amorphous oxide of Ga and Zn in the atomic ratio 5:1, O atom (bonded to 3 Ga and 1 Zn; to 3 Ga without the defect; 3.56 Å from the defect) at an O vacancy holding two H (charge +2; as one H on metal and a hydroxyl; the missing O was bonded to 3 Ga; nearest metals Ga at 1.8 Å, Ga at 1.8 Å, Ga at 2.5 Å, Ga at 3.3 Å and Ga at 3.4 Å) | r2SCAN (remark: such values missed their lab check; a learned potential made the glass) | ¹⁷O QCC (C_Q): 2.91 MHz | electric field gradient asymmetry parameter: 0.26
zircon-type O4SiZr, zirconium vacancy, net spin 0 μB at charge -2 and 1 μB at charge -3 | HISS (remark: a lower electronic state was found; one charge is never the lowest (negative U); the carrier changes its orbital on the way; one vibration describes it poorly; from an extrapolated curve; such barriers missed their lab check, and real ones can be far lower) | Eb,n (classical, CC diagram, q = -2 before capture): 0.04 eV
amorphous oxide of Ga and Zn in the atomic ratio 2:1, Zn atom (bonded to 4 O; 3.98 Å from the defect) at interstitial H (charge -1; as a hydroxyl; nearest metals Ga at 2.4 Å, Ga at 2.5 Å, Ga at 2.6 Å, Ga at 2.8 Å and Zn at 3.0 Å) | LAK on r2SCAN geometries (remark: such values missed their lab check; a learned potential made the glass; metals trap two of the electrons; includes a lasting rearrangement of the glass) | QCC C_Q for Zn-67: -26.1 MHz
bare Al(111), ordered monolayer of the thiol C12H10S (R-SH → RS* + ½ H2, R = biphenyl-4-yl), 4.84 molecules per nm², 2 per cell | BEEF-vdW on rev-vdW-DF2 geometries (remark: this kind of calculation missed its lab check; such changes were mostly too negative; a thicker slab binds a little more weakly) | coating-induced work function change: -0.65 eV
amorphous In-Ga oxide (In:Ga = 3:1), In atom (with a share of the trapped electrons; neighbours O at 2.13, 2.17, 2.18 and 2.25 Å; nearest metal In at 3.07 Å; 1.74 Å from the defect) at an O vacancy (charge 0; the missing O was bonded to 4 In; nearest metals In at 1.7 Å, In at 2.2 Å, In at 2.4 Å, In at 2.8 Å and In at 3.3 Å) | r2SCAN (remark: not checked against measurements; a learned potential made the glass; it may ionize in a larger cell; with the core hole its sign may differ) | initial-state ΔBE(In 1s) vs. the In mean in the defect-free film: 0.43 eV | ΔEB(In 1s, initial state) with respect to the same site in the defect-free cell: 0.38 eV
gaseous GaMe(OSiMe3), name: methyl(trimethylsiloxo)gallium | binary-encounter-Bethe (BEB) theory on Hartree-Fock orbitals with an ωB97M-V threshold (remark: this method missed its lab check) | peak total electron-impact ionisation cross-section: 19.0 Å²
H_i near the SiO2/GaN(1-100) interface, 5.3 Å into the GaN from interface 1, bonded to 1 N at charge +1, bonded to 3 Ga at charge -1 | HSE06 (remark: one site in one model; one charge is only metastable; its depth differs with its charge; this method missed its lab check) | (+1/0) charge transition level above the VBM of GaN: 3.64 eV | Ec − E(+1/0), GaN: -0.43 eV | thermodynamic charge-state transition energy (+1/0) measured from the valence band top of amorphous SiO2: 4.53 eV | thermodynamic transition level (+1/0), energy below the conduction band minimum of amorphous SiO2: 2.94 eV
OZn, pair made of a substitutional silver impurity at the zinc site and a substitutional aluminum impurity at the zinc site, charge 0, C1 symmetry, local vibrational mode: the 5th highest of 8, mostly of atoms other than the defect's Al, in a phonon gap | r2SCAN | mode kinetic energy fraction on O at 1.75 Å from the defect's Al: 0.34 | mode kinetic energy fraction on the defect Al: 0.10 | mode kinetic energy fraction on O at 1.80 Å from the defect's Al: 0.09 | mode KE fraction on one nearby O: 0.07 | fraction of the mode's kinetic energy on an O atom 1.79 Å from the defect's Al (larger fraction of 2 such atoms): 0.07 | mode kinetic energy fraction on O at 1.79 Å from the defect Al atom (lower value of 2 such neighbors): 0.06
Si3H8(ads) → SiH3SiHSiH3(ads) + H(ads) on Si-terminated Mo3Si(110), PF3-precovered at 3.7 nm⁻², 1.35 nm² cell | RPBE//rev-vdW-DF2 (remark: the layer rearranges into a higher form than its reference, and a lower one may exist; the barrier may be too high, as the path starts above the reactants' lowest state; the reactant is unbound in this method, so this means little) | reaction barrier measured from the adsorbed reactant: 0.90 eV
SiHCl3(ads) → SiCl3(ads) + H(ads) on Si-terminated NiSi2(111), CH2CHCH2-precovered at 5.2 nm⁻², 1.15 nm² cell | harmonic transition-state theory on r2SCAN+rVV10//rev-vdW-DF2 (remark: the same calculation in rev-vdW-DF2 missed its lab check on clean surfaces' barriers; the surface itself rearranges; the layer has a lower arrangement that the search missed; the search may have missed a lower arrangement of the layer; no saddle was found on the path; may be too fast, as any rise to the separated fragments isn't counted) | log10(kf/s⁻¹) at 200 °C: 2.2 | log10(kf/s⁻¹) at 300 °C: 4.2 | log10(kf/s⁻¹) at 400 °C: 5.7
rhombohedral BaO3Ti, tungsten interstitial defect | r2SCAN (remark: the spin is unsure; a lower state may be missing) | unpaired-electron count n_unp at a net charge of +4: 0.0
tetragonal O3SrTi (I4/mcm), substitutional ruthenium impurity at the titanium site, net spin 1 μB at charge -1 and 0 μB at charge -2 | r2SCAN (remark: the carrier changes its orbital on the way; depends on the cell's size; may include a distortion of the host itself; such barriers missed their lab check, and real ones can be far lower) | Eb,n (classical, CC diagram, q = -1 before capture): 0.01 eV | Eb (Marcus), electron capture, q = -1: 0.01 eV | Eb (Marcus), hole capture, q = -2: 1.02 eV